Calculated properties

Calculations on the (101̄) face of α-praseodymium metaborate (2 O termination above B, from the bulk band edges) with HSE (remark: 4f levels left out) yield an electron affinity of 0.47 eV.

With HSE, we obtain for the (001) face of K₂NdP₂S₇ [P2₁/c] (KS termination above P, from the bulk band edges) (remark: 4f levels left out) an electron affinity of 2.80 eV.

With r²SCAN, we obtain for the (001) face of Sr₃Ga₄ [Immm] (Sr termination above Ga) a tensile surface stress averaged over directions of 1.0 N/m.

Calculations on a missing fluorine atom in Zr(PO₄)F [C2/c] with r²SCAN with HSE06 band edges (remark: further charges may be stable) yield a transition level above valence band (+1/0) of 4.39 eV, a transition level below conduction band (+1/0) of 1.75 eV, a transition level above valence band (0/-1) of 4.96 eV and a transition level below conduction band (0/-1) of 1.17 eV.